DFT results

Task: estimate the PBEsol result for MgZnSnGeO6 (R3).
Answer: mean atomic volume 11 Å³/atom

Task: estimate the TPSS result for KSbS2 (R-3m, rhombohedral).
Answer: mean atomic volume 27 Å³/atom

Task: estimate the LDA result for ordered SnS0.75Se0.25Te (P3m1, trigonal).
Answer: mean atomic volume 25 Å³/atom

Task: estimate the r2SCAN result for Cu6SeS5 (Cm, monoclinic).
Answer: mean atomic volume 17 Å³/atom